| compound | symmetry | method | result |
|---|---|---|---|
| hexagonal Nb4SnB2S | P-6m2 | r²SCAN | C11 285 GPa; C12 94.0 GPa; C13 126 GPa; C33 288 GPa; C44 133 GPa |
| triclinic AsSO5 | P-1 | r²SCAN | C44 49.1 GPa; C55 45.1 GPa; C66 15.6 GPa; C14 10.9 GPa; C15 -3.7 GPa; C16 8.0 GPa |
| monoclinic Li3In(BO3)2 | P21/c | r²SCAN | C44 39.4 GPa; C55 46.9 GPa; C66 55.4 GPa; C15 -27.0 GPa; C25 -9.8 GPa; C35 -2.0 GPa |
| hexagonal YbCdPb | P-62m | r²SCAN | C11 71.4 GPa; C12 33.3 GPa; C13 36.4 GPa; C33 76.1 GPa; C44 28.9 GPa |
| Ba2MnO3F | P4/nmm | r2SCAN+U | C11 149 GPa; C12 79.1 GPa; C13 65.5 GPa; C33 135 GPa; C44 34.9 GPa; C66 77.5 GPa |
| tetragonal MnPdCuAu | I-4m2 | r²SCAN | C11 204 GPa; C12 128 GPa; C13 127 GPa; C33 191 GPa; C44 71.9 GPa; C66 83.7 GPa |
| monoclinic V4W3Mo4 | C2/m | r²SCAN | C46 -27.2 GPa |
| PtC10N2H8Cl4 | P-1 | r2SCAN+rVV10 | C45 -1.1 GPa; C46 -2.6 GPa; C56 2.6 GPa |
| Ca3Ir4Sn13 | Pm-3n | r²SCAN | C11 158 GPa; C12 49.8 GPa; C44 24.9 GPa |
| monoclinic SnIrS | P21/c | r²SCAN | C46 -22.2 GPa |
| monoclinic Zn2SnAs3 | Cc | r2SCAN+rVV10 | C44 15.1 GPa; C55 19.0 GPa; C66 25.4 GPa; C15 7.8 GPa; C25 -8.6 GPa; C35 1.3 GPa |
| triclinic C15H9BrCl2O | P-1 | r2SCAN+rVV10 | C24 0.4 GPa; C25 0.2 GPa; C26 0.1 GPa; C34 -8.9 GPa; C35 -4.1 GPa; C36 4.2 GPa |
| orthorhombic ordered Cu3Sn0.5Si0.5 | Pmm2 | r²SCAN | C44 54.4 GPa; C55 57.9 GPa; C66 69.1 GPa |
| monoclinic MnO(PO4) | C2/c | r2SCAN+U | C11 271 GPa; C12 56.3 GPa; C13 112 GPa; C22 87.5 GPa; C23 28.7 GPa; C33 177 GPa |
| Na4P3 | Cmcm | r²SCAN | C44 19.3 GPa; C55 22.6 GPa; C66 24.4 GPa |
| hexagonal ZrMn6GaGe5 | P-6m2 | r²SCAN | C11 286 GPa; C12 73.3 GPa; C13 61.2 GPa; C33 280 GPa; C44 89.5 GPa |